Calculated properties

1. H_i in a-InGaZnO₄ (quench rate 270 K/ps), 168-atom sample no. 8, Fermi level at the conduction band minimum, against ½H2: HSE06 (relaxed in HSE06) (remark: a learned potential made the glass; not checked against measurements; includes a lasting rearrangement of the glass) most-stable-site formation energy (charge -1, OH plus two adjacent trapped electrons) -0.42 eV
2. H interstitial in amorphous In-Ga-O (In:Ga = 1:5), 180-atom sample no. 6, Fermi level at the conduction band minimum, against ½H2: HSE06 (remark: a learned potential made the glass; not checked against measurements; includes a lasting rearrangement of the glass) most-stable-site formation energy (charge -1, OH plus two adjacent trapped electrons) 0.06 eV
3. oxygen vacancy (V_O) in amorphous indium gallium oxide with In:Ga = 1:1, 180-atom sample no. 7, Fermi level at the conduction band minimum, against ½O2: HSE06 (relaxed in HSE06) (remark: a learned potential made the glass; not checked against measurements; corrected for the glass's own relaxation) site-minimum formation energy, charge +2 2.03 eV
4. H interstitial in amorphous In-Ga-O (In:Ga = 2:1), 180-atom sample no. 8, Fermi level at the conduction band minimum, against ½H2: HISS (remark: a learned potential made the glass; not checked against measurements; includes a lasting rearrangement of the glass) most-stable-site formation energy (charge -1, OH plus two adjacent trapped electrons) 0.26 eV
5. an O vacancy in amorphous In-Ga-Zn oxide (In:Ga:Zn = 10:1:1), 177-atom sample no. 1, Fermi level at the conduction band minimum, against ½O2: DD-PBE0 (remark: a learned potential made the glass; not checked against measurements) site-minimum formation energy, charge +2 2.11 eV, site-minimum formation energy, charge 0 2.51 eV
6. H interstitial in amorphous Ga-Zn-O (Ga:Zn = 1:5), 150-atom sample no. 1, Fermi level at the conduction band minimum, against ½H2: HSE06 (remark: a learned potential made the glass; not checked against measurements; includes a lasting rearrangement of the glass) most-stable-site formation energy (charge -1, OH plus two adjacent trapped electrons) -0.15 eV
7. oxygen vacancy (V_O) in amorphous gallium zinc oxide with Ga:Zn = 5:1, 174-atom sample no. 1, Fermi level at the conduction band minimum, against ½O2: HISS (remark: a learned potential made the glass; not checked against measurements) site-minimum formation energy, charge 0 3.17 eV
8. oxygen vacancy in amorphous indium–gallium–zinc oxide (In:Ga:Zn atomic ratio 3:1:1), 168-atom sample no. 6, Fermi level at the conduction band minimum, against ½O2: HSE06 (remark: a learned potential made the glass; not checked against measurements) site-minimum formation energy, charge +2 1.56 eV, site-minimum formation energy, charge 0 2.29 eV
9. oxygen vacancy in amorphous indium–gallium–zinc oxide (In:Ga:Zn atomic ratio 1:2:1), 171-atom sample no. 7, Fermi level at the conduction band minimum, against ½O2: HSE06 (relaxed in HSE06) (remark: a learned potential made the glass; not checked against measurements) site-minimum formation energy, charge +2 2.26 eV, site-minimum formation energy, charge 0 2.50 eV
10. interstitial hydrogen in amorphous indium gallium zinc oxide (In:Ga:Zn = 3:1:2), 168-atom sample no. 3, Fermi level at the conduction band minimum, against ½H2: r2SCAN (remark: a learned potential made the glass; not checked against measurements; the trap may ionise in a larger cell) most-stable-site formation energy (charge -1, OH plus two adjacent trapped electrons) 0.30 eV
11. interstitial H in amorphous In-Zn oxide (In:Zn = 2:1), 168-atom sample no. 7, Fermi level at the conduction band minimum, against ½H2: r2SCAN (remark: a learned potential made the glass; not checked against measurements; the trap may ionise in a larger cell; includes a lasting rearrangement of the glass) most-stable-site formation energy (charge -1, OH plus two adjacent trapped electrons) 0.55 eV
12. interstitial hydrogen in amorphous indium gallium zinc oxide (In:Ga:Zn = 1:1:2), 162-atom sample no. 5, Fermi level at the conduction band minimum, against ½H2: r2SCAN (remark: a learned potential made the glass; not checked against measurements) site-minimum formation energy, charge +1 -1.21 eV, defect formation energy at the lowest-energy site (q = -1, only the hydride counted for q = -1) 0.98 eV
13. interstitial H in amorphous In-Zn oxide (In:Zn = 1:1), 162-atom sample no. 6, Fermi level at the conduction band minimum, against ½H2: r2SCAN (remark: a learned potential made the glass; not checked against measurements) site-minimum formation energy, charge +1 -1.41 eV, defect formation energy at the lowest-energy site (q = -1, only the hydride counted for q = -1) 0.64 eV
14. interstitial hydrogen in amorphous indium gallium zinc oxide (In:Ga:Zn = 1:4:1), 174-atom sample no. 7, Fermi level at the conduction band minimum, against ½H2: HSE06 (remark: a learned potential made the glass; not checked against measurements; includes a lasting rearrangement of the glass) most-stable-site formation energy (charge -1, OH plus two adjacent trapped electrons) 0.44 eV
15. interstitial hydrogen in amorphous indium gallium zinc oxide (In:Ga:Zn = 5:1:3), mean over samples, Fermi level at the conduction band minimum, against ½H2: HSE06 (relaxed in HSE06) (remark: a learned potential made the glass; not checked against measurements) site-minimum formation energy, charge +1 -1.45 eV, defect formation energy at the lowest-energy site (q = -1, only the hydride counted for q = -1) 0.83 eV
16. interstitial hydrogen in amorphous indium gallium zinc oxide (In:Ga:Zn = 2:1:2), 161-atom sample no. 1, Fermi level at the conduction band minimum, against ½H2: r2SCAN (remark: a learned potential made the glass; not checked against measurements) site-minimum formation energy, charge +1 -1.28 eV, defect formation energy at the lowest-energy site (q = -1, only the hydride counted for q = -1) 1.17 eV
17. interstitial hydrogen in amorphous indium gallium zinc oxide (In:Ga:Zn = 2:2:1), 168-atom sample no. 1, Fermi level at the conduction band minimum, against ½H2: r2SCAN (remark: a learned potential made the glass; not checked against measurements; the trap may ionise in a larger cell; includes a lasting rearrangement of the glass) most-stable-site formation energy (charge -1, OH plus two adjacent trapped electrons) 0.63 eV
18. H interstitial in amorphous In-Ga-O (In:Ga = 3:1), 180-atom sample no. 4, Fermi level at the conduction band minimum, against ½H2: DD-PBE0 (remark: a learned potential made the glass; not checked against measurements) site-minimum formation energy, charge +1 -0.88 eV, defect formation energy at the lowest-energy site (q = -1, only the hydride counted for q = -1) 0.68 eV, most-stable-site formation energy (charge -1, OH plus two adjacent trapped electrons) 0.32 eV
19. H interstitial in amorphous In-Zn-O (In:Zn = 1:2), 156-atom sample no. 5, Fermi level at the conduction band minimum, against ½H2: r2SCAN (remark: a learned potential made the glass; not checked against measurements; the trap may ionise in a larger cell; includes a lasting rearrangement of the glass) most-stable-site formation energy (charge -1, OH plus two adjacent trapped electrons) 0.47 eV
20. interstitial hydrogen in amorphous indium gallium zinc oxide (In:Ga:Zn = 2:1:1), 171-atom sample no. 3, Fermi level at the conduction band minimum, against ½H2: r2SCAN (remark: a learned potential made the glass; not checked against measurements; the trap may ionise in a larger cell) most-stable-site formation energy (charge -1, OH plus two adjacent trapped electrons) 0.71 eV
21. oxygen vacancy (V_O) in amorphous gallium zinc oxide with Ga:Zn = 1:2, 156-atom sample no. 7, Fermi level at the conduction band minimum, against ½O2: HISS (remark: a learned potential made the glass; not checked against measurements) site-minimum formation energy, charge +2 3.96 eV, site-minimum formation energy, charge 0 3.16 eV
22. interstitial hydrogen in amorphous indium gallium zinc oxide (In:Ga:Zn = 2:1:3), 162-atom sample no. 5, Fermi level at the conduction band minimum, against ½H2: HISS (remark: a learned potential made the glass; not checked against measurements) site-minimum formation energy, charge +1 -1.10 eV, defect formation energy at the lowest-energy site (q = -1, only the hydride counted for q = -1) 0.12 eV, most-stable-site formation energy (charge -1, OH plus two adjacent trapped electrons) 0.27 eV
23. interstitial H in amorphous In-Ga-Zn oxide (In:Ga:Zn = 3:2:1), 174-atom sample no. 6, Fermi level at the conduction band minimum, against ½H2: HISS (remark: a learned potential made the glass; not checked against measurements) site-minimum formation energy, charge +1 -1.02 eV, defect formation energy at the lowest-energy site (q = -1, only the hydride counted for q = -1) 0.53 eV, most-stable-site formation energy (charge -1, OH plus two adjacent trapped electrons) 0.00 eV
24. H interstitial in amorphous In-Ga-O (In:Ga = 1:2), mean over samples, Fermi level at the conduction band minimum, against ½H2: DD-PBE0 (remark: a learned potential made the glass; not checked against measurements) site-minimum formation energy, charge +1 -0.44 eV, defect formation energy at the lowest-energy site (q = -1, only the hydride counted for q = -1) 0.15 eV